DFT results

PET-MAD-S 1.6 (machine-learned potential) gives ZrScInC (space group P-6m2) (-2% biaxial strain in the (10-10) plane) an energy difference ΔE with respect to the unstrained lattice of 9.994 meV/atom and an average of the two in-plane principal stresses (tension taken as positive) of -4.514 GPa.
MACE-MPA-0+D3(BJ) (machine-learned potential) gives anatase hafnium oxide (+1% (001) biaxial strain, out-of-plane dimension fixed) a frequency of the lowest Γ-point optical mode (negative values denote imaginary frequencies) of 96.69 cm^-1.
GGA-PBEsol gives TiNb2TaSi4 (space group Pmm2) (-2% uniaxial strain along [100]) a cell length a of 3.284 Å, a b-axis length of 7.913 Å, a lattice constant c of 4.714 Å, a calculated density of 7.144 g/cm³, an average distance from each atom to its closest neighbor of 2.613 Å and a shortest Si–neighbor distance in the first coordination shell of 2.591 Å.
PBE+D3(BJ) predicts that Hf4S2Se3Te3 (space group P3m1) (+1% uniaxial strain along [1-100]) has a cell length a of 3.770 Å, a lattice constant c of 24.90 Å, a calculated density of 7.618 g/cm³, an average distance from each atom to its closest neighbor of 2.673 Å, a shortest Hf–neighbor distance in the first coordination shell of 2.528 Å and a longest Hf bond length in the first coordination shell of 2.881 Å.
GGA-PBEsol predicts that a two-dimensional structure of boron nitride has an average two-dimensional elastic modulus E2D of 276.8 N/m.
GGA-PBEsol gives TiWAs2 (space group Imm2, orthorhombic) ((010)-plane biaxial strain: -1%) an energy difference ΔE with respect to the unstrained lattice of 2.580 meV/atom and an average of the two in-plane principal stresses (tension taken as positive) of -2.417 GPa.
PET-MAD-S 1.6 (machine-learned potential) gives GaBNSb (space group R3m, rhombohedral) (pressurized to 3 GPa) an average volume per atom of 14.8 A^3/atom.
GGA-PBE gives HfSSe (space group P63mc, hexagonal) (remark: doubtful: it includes the strain energy of another functional's geometry) a ΔHf of -1.44 eV per atom.